Simulation summary

According to r2SCAN+rVV10, GaEt3 adsorbed on Ru(0001), with a full layer of H in fcc hollows (coverage 0.99 per nm², intact) has an adsorbate net charge from Bader analysis of -0.04 e and a ΔΦ_ads of -0.12 eV.
According to rev-vdW-DF2, H₂ on Mo(110) precovered with 1.1 ethylbenzene molecules per nm² (1.75 nm² cell, PhEt: ethylbenzene) (remark: it may split as it lands) has a q_ads (Bader) of -0.17 e, a work-function difference between the surface with and without the adsorbate of -0.08 eV and a largest harmonic frequency of the adsorbed species of 2595 cm⁻¹.